Calculated properties

Formula; Space group; System; Theory; Remark; Result
polar o-phase (Pca21) HfO2 (111) layer between two grounded V-terminated VN (111) contacts; -; 6 cation planes thick, rock-salt VN strained to fit the film, abrupt single-domain model, polarization counted from cubic fluorite, at the interface that the polarization points toward; r2SCAN+rVV10; "not checked against measurements; the electrode is strained by up to 7.3%; an electrode reconstructed"; "interlayer spacing between the last cation layer of the film and the first electrode layer 2.57 angstrom; buckling Δz of the first electrode plane 0.27 angstrom; Bader charge per unit area of the electrode half nearer the interface 2.27 e/nm²; average net Bader charge of the outermost O in the film -1.37 e; greatest out-of-plane protrusion of the film's O atoms past its interfacial cation layer 1.16 angstrom"
gas-phase dissociation MoMeF → MoF + CH3; -; -; r2SCAN-D4//ωB97X-D3(BJ); not checked against measurements; bond dissociation energy D_0 2.31 eV
the reaction CH3CHCH* → CH3CCH* + H* on N/Ti-terminated TiN(100); -; -; rev-vdW-DF2; -; "transition-state C–H bond length for the bond being broken 1.53 angstrom; rigid-slab imaginary frequency at the first-order saddle point, given as a positive number 768 cm^-1; net Bader charge on the adsorbate in the activated complex -0.56 e; ZPE correction to Ea,fwd -0.15 eV"
low-density a-InGaZnO4 (ρ = 4.75 g/cm³); -; "O atom (bonded to 3 In; 3.38 Å from the defect) at an O vacancy holding one H (charge +1; as H on metal; the missing O was bonded to 2 In and 1 Ga; nearest metals Ga at 1.8 Å, In at 2.3 Å, In at 2.4 Å, Ga at 3.3 Å and Zn at 3.4 Å)"; LAK on r2SCAN geometries; "such values missed their lab check; a learned potential made the glass"; oxygen-17 quadrupolar coupling C_Q 5.25 MHz
amorphous Si3N4 with 4.3 NH2 and 4.3 NH per nm²; -; "reaction N-H* + MoCl5 → N-MoCl4* + HCl at a full inhibitor layer of 1,2,4-triazole (bound by triazole + NH2* → C2H2N3* + NH3; 3.4 per nm²), less one molecule per cell,, 1.16 nm² cell"; HSE06-D3(BJ)//r2SCAN+rVV10; "not checked against measurements; an unconfirmed saddle; its edge-sharing tetrahedra may be unusually reactive; one patch of a glass that a learned potential made; the slab has a lower form"; "TS energy relative to separated reactants -0.25 eV; Ea from the adsorbed state 1.44 eV; inhibitor-induced shift in transition-state energy (inhibited minus uninhibited surface, each at its best site) 1.02 eV"
Li atom dissolved interstitially in amorphous SiBCN with 8% H content; -; EF − E_VBM = Eg/2; DFT (r2SCAN); "not checked against measurements; the glass is a bond-switching model; the guest binds to a flaw of the glass in some cells"; energetically favored charge state 1 e
gas-phase dissociative ionization e⁻ + InMe2(hfac) → InMe(hfac) + CH3⁺ + 2 e⁻; -; hfac: hexafluoroacetylacetonato; r2SCAN-D4//ωB97X-D3(BJ); not checked against measurements; 0 K thermochemical threshold energy 12.68 eV
gaseous ReI5; -; name: rhenium pentaiodide; ωB97M-V//ωB97X-D3(BJ); the singlet is spin-contaminated, so the true gap is probably about twice this; singlet–triplet electronic energy gap (ES − ET) 0.31 eV
gaseous SiH(NMe2); -; name: (dimethylamido)hydridosilicon; r2SCAN-D4//ωB97X-D3(BJ); "not checked against measurements; more diffuse functions might bind the anion more; the ion is at best metastable"; "adiabatic electron affinity 0.28 eV; first VDE of the corresponding monoanion 0.42 eV"
gaseous ZrOCl; -; name: chlorooxozirconium; binary-encounter-Bethe (BEB) theory on Hartree-Fock orbitals with an ωB97M-V threshold; "not checked against measurements; Hartree-Fock's electronic state may differ from DFT's"; "total ionization cross section at an incident electron energy of 8 eV 0.158 Å²; total ionization cross section at an incident electron energy of 10 eV 0.560 Å²; total ionization cross section at an incident electron energy of 12 eV 0.893 Å²; total ionization cross section at an incident electron energy of 15 eV 2.11 Å²; total ionization cross section at an incident electron energy of 20 eV 4.28 Å²; total ionization cross section at an incident electron energy of 30 eV 6.82 Å²"
reaction Ru(dmpd)2(g) + 14 HCOOH(g) → Ru(s) + 28 CO(g) + 25 H2(g); -; dmpd: 2,4-dimethylpentadienyl; optB88-vdW//rev-vdW-DF2; this method missed its lab check, putting depositions too far uphill; "reaction energy without zero-point or thermal corrections 33.06 eV; thermodynamic driving force as ΔG of reaction at 200 °C, each gas at 1 bar 1.52 eV; thermodynamic driving force as ΔG of reaction at 300 °C, each gas at 1 bar -3.72 eV; thermodynamic driving force as ΔG of reaction at 400 °C, each gas at 1 bar -8.99 eV"
clean Mo(110); -; "N atom (in NH2; bonded to 2 H, and to 2 Mo of the surface) of the adsorbed product of the step NH3 → NH2* + H* (NH3 dissociates at a bond to H), at a coverage of 0.89/nm²"; RPBE ΔSCF on r2SCAN+rVV10 geometries; "not checked against measurements; the product may have lower forms"; N 1s BE shift from N with 3 bonded H neighbors in NH3 vapor (WF of the adsorbate-free surface added) -3.02 eV
reaction B(GeH3)Cl2(g) + e⁻ → BCl2⁺(g) + GeH3(g) + 2e⁻; -; -; B2GP-PLYP-D3(BJ)//ωB97X-D3(BJ); not checked against measurements; 0 K thermochemical threshold energy 10.77 eV
a-SiO2 slab with 4.1 surface OH per nm²; -; reaction O-H* + RuCp2 → O-Ru(C5H5)* + CpH (RuCp2 = bis(cyclopentadienyl)ruthenium), 1.45 nm² periodic slab model; ωB97M-V//r2SCAN+rVV10; "not checked against measurements; includes a surface proton's move; one patch of a glass that a learned potential made; the reference surface relaxed to a lower form; the slab has a lower form"; "reaction energy to the adsorbed products, relative to the separated reactants 0.68 eV; overall reaction energy, separated reactants to separated products 1.60 eV; energy cost of desorbing the volatile by-product 0.92 eV"
CH3N(C)CH2CCH2 adsorbed on Ni(111); -; -; optB88-vdW//rev-vdW-DF2; the same calculation in rev-vdW-DF2 missed its lab check; formation energy (gas-phase references: CH4, NH3, H2) 5.08 eV
gaseous Sn3(Me)6S3; -; from the crystal with space group P21/c, 8 formula units per primitive cell; rev-vdW-DF2; -; "dipole moment 1.54 D; mean r(Sn–S) 2.438 angstrom; mean r(Sn–C) 2.159 angstrom"
Ru(EtCp)2 adsorbed on bare RuO2(110); -; molecularly adsorbed at 0.85 per nm²; r2SCAN+rVV10; "this method missed its lab check; the slab's magnetism is unchecked; the slab's magnetism is probably much exaggerated"; adsorption energy (negative if bound) -1.83 eV
gas-phase CO elimination from CoH(CO)2⁻ yielding CoH(CO)⁻; -; -; ωB97M-V//ωB97X-D3(BJ); "not checked against measurements; the double hybrid and the other functionals disagree; spin-contaminated"; dissociation energy D_0 0.94 eV
Si; -; Ge_{Si}-C_{i} associate, charge -1, spin 1/2, about Cs symmetry, nucleus: Si with 1 C at 1.80 Å and 3 Si at 2.32 to 2.44 Å, 2.72 Å from the atom with the most spin; PBEsol on HSE06 geometries; -; Voronoi spin population of the atom 0.020 electrons
gas-phase reaction TiI4 + SiH4 → TiHI3 + SiH3I; -; -; r2SCAN-D4//PBE0-D3(BJ); "not checked against measurements; the saddle lies below the separated products"; ΔH^‡ at 298 K for one step, referenced to isolated reactants 109.0 kJ/mol
loss of S⁻ from gaseous MoS2⁻ to give MoS; -; -; ωB97M-V//ωB97X-D3(BJ); not checked against measurements; dissociation energy D_0 5.03 eV
clean W(100); -; one impact of a neutral 25 eV He atom, target at 0 K, bombarded at normal incidence, line of incidence 0.42 Å from W in the surface plane and 1.76 Å from W 1.5 Å beneath it, depth zero at the highest host atom, negative on the vacuum side; r2SCAN molecular dynamics; one trajectory, not a mean; "slab kinetic energy at 0.4 fs 0.00 eV; slab kinetic energy at 2.2 fs 0.00 eV; slab kinetic energy at 4.1 fs 0.00 eV; slab kinetic energy at 6 fs 0.00 eV; slab kinetic energy at 8.5 fs 0.34 eV; slab kinetic energy at 11 fs 1.45 eV"
clean (110) face of In0.5Ga0.5P; -; "reaction PH3(g) → PH2* + H* (dissociative adsorption; PH2 goes to the Ga atom and H to the P atom) at two bonded surface atoms (bare Ga and bare P), 1.36 nm² simulation cell"; HSE06-D3(BJ)//r2SCAN+rVV10; "not checked against measurements; one random arrangement of the alloy"; "pre-reaction adsorption energy, negative when bound -0.93 eV; reaction energy from separated reactants to product -0.95 eV"
hexagonal Co; P63/mmc, no. 194; cleavage along a (0001) plane doped with S at Co sites, 4.78 S atoms/nm² (1 per 4 primitive surface cells), charge-neutral supercell, cleaved between atomic layers 1.98 Å apart; DFT-PBEsol; not checked against measurements; "W_sep(with S) − W_sep(pure) per S atom for rigid cleavage -1.57 eV; σ_max of the rigid traction–separation curve 28.6 GPa; relative change in peak traction with respect to the pure crystal -21.2 %"